Q: What does GGA-PBEsol give for Mg2Zn5S7 [R3m]?
A: The hole mass (harmonic mean over directions) is 0.534 m_e, the shear modulus (Hill average) is 27.21 GPa, the Young's modulus (Hill average) is 72.44 GPa, the elastic constant C11 is 111.8 GPa and the elastic constant C12 is 54.92 GPa.